{"formula": "trigonal MoSi3C4", "sg": "P3m1", "case": "(11-20)-oriented surface, 4.7 Å slab", "xc": "vdW-DF-C09", "remark": "doubtful: it includes the strain energy of another functional's geometry", "surface energy per unit area [J m⁻²]": 2.81}
{"formula": "tetragonal Li4AgCl5", "sg": "I4/mmm", "case": "(100)-oriented surface, 3.7 Å slab", "xc": "DFT-PBEsol", "surface energy per unit area [J m⁻²]": 0.35}
{"formula": "monoclinic KSbS2", "sg": "C2/c", "case": "(001)-oriented surface, 14.8 Å slab", "xc": "DFT (LDA)", "remark": "doubtful: it includes the strain energy of another functional's geometry", "surface energy per unit area [J m⁻²]": 0.24}
{"formula": "PtNiGe2", "sg": "Pmc21", "case": "(010) surface, 17.9 Å film", "xc": "DFT-PBE", "remark": "doubtful: it includes the strain energy of another functional's geometry", "surface energy per unit area [J m⁻²]": 1.59}
{"formula": "In2Al3P3As2", "sg": "R3m", "case": "(11-20) surface, 8.1 Å film", "xc": "DFT-PBEsol", "surface energy per unit area [J m⁻²]": 0.75}
{"formula": "rhombohedral GeSiCSn", "sg": "R3m", "case": "(11-20)-oriented surface, 3.8 Å slab", "xc": "DFT-PBEsol", "remark": "doubtful: it includes the strain energy of another functional's geometry", "surface energy per unit area [J m⁻²]": 0.96}
{"formula": "monoclinic FeCoNi", "sg": "C2/m", "case": "(100)-oriented surface, 11.9 Å slab", "xc": "MACE-MPA-0 (machine-learned potential)", "surface energy per unit area [J m⁻²]": 1.92}
{"formula": "rhombohedral La2IrAgSb2", "sg": "R3m", "case": "(11-20)-oriented surface, 7.1 Å slab", "xc": "MACE-MPA-0 (machine-learned potential)", "surface energy per unit area [J m⁻²]": 0.76}